Calculated properties

DFT (PBEsol) run on interstitial H at the Σ7 (321)[-111] symmetric tilt grain boundary in CsCl-type RuAl, 1.00 nm² per solute atom (remark: not checked against measurements) finished: E_seg at the most stable site, relative to a bulk RuAl interstitial site (negative = bound) = -0.42 eV